Computed values

Q: What does PBE0-D3(BJ) on r2SCAN+rVV10 geometries give for one Cl2 molecule in Si27C18O45H54 supercell representing low-k OSG (SiCOH) with 2 terminal methyls per 3 Si (deepest energy well in a single cell, centered 2.87 Å from the closest atom of the undisturbed matrix, with a closest contact of 2.72 Å between Cl and O) (remark: not checked against measurements; the glass is a bond-switching model; for the intact gas, which may also react with the glass)?
A: The E_sol (vs. free gas, < 0 if bound) is -0.42 eV.

Task: estimate the RPBE on r2SCAN geometries result for a Ge substitutional on Si in orthorhombic NiSi (nickel monosilicide) in No. 62 (remark: not checked against measurements).
Answer: solution energy of Ge relative to bulk Ge and bulk Si 0.48 eV